First-principles data

* free-standing Al₂O₃(010) (θ parent phase, C2/m, thickness of 12 cation layers), Miller indices referred to a 11.8 × 2.9 × 5.6 Å cell, clean surface: r2SCAN+rVV10 (remark: not checked against measurements) bond length averaged over cation layer 1 as counted from each of the two surfaces 1.833 Å, bond length averaged over cation layer 2 as counted from each of the two surfaces 1.812 Å, bond length averaged over cation layer 3 as counted from each of the two surfaces 1.849 Å, bond length averaged over cation layer 4 as counted from each of the two surfaces 1.850 Å, bond length averaged over cation layer 5 as counted from each of the two surfaces 1.849 Å, bond length averaged over cation layer 6 as counted from each of the two surfaces 1.849 Å
* slab model of the tetragonal Hf₀.₅Zr₀.₅O₂ (112) surface (P42/nmc, free-standing, 8 cation layers), indexed with a = 3.6 Å, b = 3.6 Å, c = 5.2 Å, alternating Hf/Zr layers, coverage of 1 NH₃ per 37 Å² surface cell on each side: r2SCAN+rVV10 (remark: not checked against measurements; it may have no barrier to the lower form; sensitive to the arrangement of H; only metastable) mean bond length in cation plane 1 from the higher-E_vac surface 2.096 Å, mean bond length in cation plane 2 from the higher-E_vac surface 2.111 Å, mean bond length in cation plane 3 from the higher-E_vac surface 2.171 Å, mean bond length in cation plane 4 from the higher-E_vac surface 2.127 Å, mean bond length in cation plane 5 from the higher-E_vac surface 2.141 Å, mean bond length in cation plane 6 from the higher-E_vac surface 2.140 Å